DFT results

Calculations on the gas-phase ion-pair formation e⁻ + TeO2(OH)2 → TeO2(OH)⁺ (rearranged) + OH⁻ + e⁻ with r2SCAN-D4//ωB97X-D3(BJ) (remark: not checked against measurements) yield an E_th (thermochemical, 0 K) of 10.37 eV. With ωB97M-V//ωB97X-D3(BJ), we obtain for gaseous AlFCl (name: chlorofluoroaluminium) an energy change of the cation on relaxation from the neutral geometry of -0.95 eV and an anion relaxation energy (E_relaxed − E_neutral geometry) of -0.42 eV. With DD-r2SCAN, we obtain for gold incorporated on the indium sublattice (Au_In) in ZB InP (net spin 2 μB at charge 0 and 1 μB at charge -1) (remark: the spin is unsure; such values missed their lab check) a vertical emission energy for radiative capture of an electron by the defect in charge state 0 of 0.81 eV, a vertical photoionization energy for electron emission from charge state -1 of 1.08 eV, a vertical luminescence energy for valence-band hole capture, initial defect charge -1 of 0.40 eV and an optical ionization energy (vertical) for hole detrapping from charge 0 of 0.67 eV. Calculations on a Ga atom (in Cl3GaHHfO2; bonded to 2 O, and to 2 O of the surface) of the adsorbed product of the step Ga-O-H* + HfCl4 → Ga-O-HfCl3* + HCl (earlier: GaMe3 binds at O-H and loses Me as CH4, then H2O replaces the grafted group's Me with OH, releasing CH4 (twice)) on α-cristobalite SiO2(101) with 4.9 single silanols per nm² (coverage 0.61 per nm²) with HSE06 ΔSCF on r2SCAN+rVV10 geometries (remark: its lab check passed, but had no case like this; its calibration, in a metal, may not carry over; the product may have lower forms) yield a Ga 2p3/2 core-level binding energy (CLBE, from the surface's pre-adsorption vacuum level, aligned to one measured peak) of 1124.11 eV. With RPBE, we obtain for vacancy-mediated ruthenium diffusion on the molybdenum sublattice in bcc Mo (path: the lowest for long-range travel) (remark: a rival form or path lies close; the same calculation in PBEsol missed its lab check) a ΔV_m (> 0 if the migration barrier rises under compression) of 0.0 Å3, a dE_m/dε for in-plane biaxial strain, (110) plane (ε > 0 in tension, min. over orientations) of -54 meV/%, a dE_m/dε for in-plane biaxial strain, (110) plane (ε > 0 in tension, max. over orientations) of 30 meV/%, a minimum strain derivative of the migration barrier over orientations, uniaxial stress along [100] (tensile strain positive) of -16 meV/% and a maximum strain derivative of the migration barrier over orientations, uniaxial stress along [100] (tensile strain positive) of 7 meV/%. With transition-state theory on PBE0-D3(BJ), we obtain for the gas-phase reaction IrI3 + NH3 → IrI2(NH2) + HI (remark: not checked against measurements; the saddle lies below the separated products; a ground state's spin is unsure; the products need a change of spin; the barrier from the reactants' complex may be much higher) a log10(k_obs/s⁻¹) under pseudo-first-order conditions, 100 Pa co-reactant, 200 °C of -3.1, a log10(k_obs/s⁻¹) under pseudo-first-order conditions, 100 Pa co-reactant, 300 °C of -2.1 and a log10(k_obs/s⁻¹) under pseudo-first-order conditions, 100 Pa co-reactant, 400 °C of -1.3. With LAK + Boltzmann transport, we obtain for face-centred cubic rhodium (100) with a thin melt-quenched TiN cap layer (layer of 43 atoms per nm², mean of 2 samples, 116 Å² surface cell) (remark: the same calculation in r2SCAN missed its lab check; a learned potential made the layer; so thin a layer can crystallize, which makes the result depend on the cell) a 1 - p (0 for a specular surface) of 0.760 and a Δρ·d per surface, thick-film limit of 5.02 μΩ cm nm. Calculations on a Ga atom (bonded to 4 O; 3.88 Å from the defect) at interstitial H (charge -1; as H on metal; nearest metals Zn at 1.6 Å, Zn at 1.7 Å, Zn at 2.9 Å, Ga at 3.2 Å and In at 3.5 Å) in amorphous In-Ga-Zn-O (In:Ga:Zn = 1:1:4) with r²SCAN (remark: such values missed their lab check; a learned potential made the glass; usually not the lowest form at this charge; includes a lasting rearrangement of the glass) yield a nuclear quadrupole coupling constant C_Q of ⁷¹Ga of -14.8 MHz and an EFG tensor asymmetry of 0.46. With rev-vdW-DF2, we obtain for an adlayer of atomic C on Si-terminated Mo5Si3(110) (1.01 nm² cell) (remark: lies above a mixture of thinner and denser layers in rev-vdW-DF2) a work function Φ at 4.0 nm⁻² of 5.19 eV and an average QTAIM (Bader) charge per adsorbate at 4.0 nm⁻² of -1.55 e. Calculations on the recoil ejection of Cl from the surface of (100) surface of TiN, initially bare, with 8.4 chlorine atoms added per square nanometer (kick along the outward normal to the Cl atom, which has 1 Cl-Ti bond to the surface and is outermost, 0.71 nm² cell at 0 K) with PBEsol on r2SCAN geometries (remark: not checked against measurements) yield a neutral Cl removal energy at frozen geometry of 3.75 eV. Calculations on the etch reaction ZnCl2(s) + CH3OH(g) → ZnCl(OCH3)(g) + HCl(g) of bulk ZnCl2 [Pna21] with rev-vdW-DF2//r2SCAN+rVV10 (remark: only r2SCAN+rVV10 has a lab check's verdict) yield an overall reaction energy per removed atom of 2.26 eV. With r²SCAN, we obtain for a-In-Ga-Zn-O (In:Ga:Zn = 10:1:1) containing an O_i defect (charge 0, as a peroxide ion, with O bonded to In at 2.28 Å, In at 2.28 Å, and O bonded to Ga at 1.92 Å, In at 2.23 Å, In at 2.60 Å) (remark: a learned potential made the glass) a d(O–O) of 1.516 Å, a highest harmonic vibrational frequency of the defect atoms (host fixed) of 845 cm⁻¹ and an average partial charge of that oxygen from Bader analysis of -0.73 e. Calculations on inward O diffusion at Cu(100) (1.7 O atoms/nm², from its most stable site up to 2.15 Å deep to that 2.15 to 4.3 Å deep) with RPBE on rescaled rev-vdW-DF2 geometries yield an overall energy barrier without zero-point correction of 0.24 eV. With r²SCAN, we obtain for diffusion of S along the Σ9 (221)[1-10] symmetric tilt grain boundary of fcc Ag (remark: this method missed its lab check; may depend on the cell's width) a barrier to sulfur migration by an interstitial or interstitialcy mechanism along [11-4] of 0.94 eV. Calculations on the reaction Si-H* + Si2Cl6 → Si-Si(SiCl3)Cl2* + HCl (ligand exchange on a hydrogen-ended surface; SiCl3 = trichlorosilyl) on Si(100)-(2×1), with one H on each dimer atom (1.18 nm² cell) with ωB97M-V//r2SCAN+rVV10 (remark: not checked against measurements) yield a reactant adsorption energy (negative if bound) of -0.64 eV, an overall reaction energy, from separated reactants to separated products of 0.27 eV, a ΔE_rxn from the separated reactants to the separated products, at the most favourable site found of 0.18 eV, a reaction energy excluding product desorption (separated reactants to adsorbed products) of 0.21 eV and an energy cost of desorbing the gaseous product from the surface of 0.06 eV. With ωB97M-V/SMD//B3LYP-D4, we obtain for the first transition state in the aqueous oxidation of the Ge-Si bond of GeH2(SiH3)-SiH3 (a cluster model of SiGe) by HO2⁻ (2 further explicit waters, etchant at 1 mol/L, multistep oxidation; at this point: Si-O forms) (remark: the vibrations don't confirm a saddle) a Wiberg bond order between the central Ge and the leaving Si of 0.99, an IAO partial charge of the central Ge of 0.05 e and an IAO-derived partial atomic charge on the Si being displaced of 0.47 e. With rev-vdW-DF2, we obtain for dissociation of adsorbed SiH2F into SiHF* and H* on Si-terminated t-MoSi2(112) (tetragonal) (remark: this method missed its lab check; the path may rise further; only an estimate, as no saddle converged) a barrier height from the adsorbed reactant to the transition state of 0.51 eV. With r2SCAN on HSE06 geometries, we obtain for yttrium incorporated on the silicon sublattice (Y_Si) in 4H-SiC [P63mc] (4H polytype, charge 0, spin 1/2, on the quasi-cubic site of Si, about Cs symmetry, nucleus: Y with 5 C at 2.20 to 2.91 Å, part of the defect, 2.23 Å from the atom with the most spin) (remark: the isotropic part lacks core polarization) a ⁸⁹Y isotropic hyperfine coupling constant of -7.66 MHz and an anisotropic ⁸⁹Y hyperfine parameter b (A∥ = a + 2b) of -13.1 MHz. Calculations on (La, Nb) co-doped monoclinic HfO2 (P21/c) with 6.25% La and 6.25% Nb on the cation sites (stress-free, one quasi-random Hf28La2Nb2O64 cell) with LDA (remark: not checked against measurements) yield a one third of the trace of the optical dielectric tensor of 5.12. Calculations on a Zn atom (with a share of the trapped electrons; neighbours O at 1.96, 2.07 and 2.13 Å; nearest metal Zn at 2.36 Å; 4.11 Å from the defect) at interstitial H (charge -1; as a hydroxyl; nearest metals Zn at 2.4 Å, Ga at 2.4 Å, Zn at 2.4 Å, Zn at 2.7 Å and Zn at 2.7 Å) in a-GaZnO (Ga:Zn = 1:2) with HSE06 on r2SCAN geometries (remark: such values missed their lab check; a learned potential made the glass; metals trap two of the electrons, and in HSE06 such forms are almost never as stable as charge +1) yield a ⁶⁷Zn quadrupolar coupling constant C_Q of -26.0 MHz and an EFG tensor asymmetry of 0.09. With rev-vdW-DF2, we obtain for the reaction cyclo[C(C(C)(CH2))CH(O)CC(C)CHCH]* → CH2C(C)CCHCHC(C)CCHO* on Ru(0001) (remark: not checked against measurements) a surface reaction energy ΔE, each adsorbate in its own cell of -0.55 eV. With RPBE//rev-vdW-DF2, we obtain for Rh(CH2CHCH2)2(CH2CCH2)* → Rh(CH2CHCH2)2* + CH2CCH2* on Si-terminated RhSi(011) (MnP-type, b < a < c) (remark: this method puts whole depositions too far uphill) a surface reaction energy ΔE, each adsorbate in its own cell of -0.71 eV. With r2SCAN on r2SCAN+rVV10 geometries, we obtain for the reaction Si-H + H2O → Si-OH + H2 of one molecule with one Si-H bond in Si-rich a-SiN:H with 13 at.% H (Si52N56H16 model) (at one 1.49 Å bond picked for a low transition state, with the attacked Si bonded to 1 H, 2 N and 1 Si, and the leaving H to 1 Si) (remark: not checked against measurements; the glass is a bond-switching model) an insertion energy of the intact molecule from the gas phase to a site beside the bond in the empty glass of 0.21 eV. With harmonic transition-state theory on RPBE//rev-vdW-DF2, we obtain for SiI3(ads) → SiI2(ads) + I(ads) on Si-terminated IrSi(011) (axes b < a < c) (remark: the saddle has no imaginary mode on a rigid slab) a log10 of the forward rate constant in s⁻¹ at 200 °C of 12.3, a log10 of the forward rate constant in s⁻¹ at 300 °C of 12.3, a log10 of the forward rate constant in s⁻¹ at 400 °C of 12.3 and a log10 of the reverse rate coefficient in s⁻¹ per surface site at 300 °C, for unit coverages of the reacting species of 5.0.